First-principles data

Formula & Symmetry & Case & Functional & Softest optical mode frequency at q = 0 (negative if unstable) [cm-1] \\
\hline
Br$_{2}$HY & P6$_{3}$/mmc, #194 & +2.4% biaxial strain in the (0001) plane & PET-MAD-S 1.6+D3(BJ) (machine-learned potential) & 19.19 \\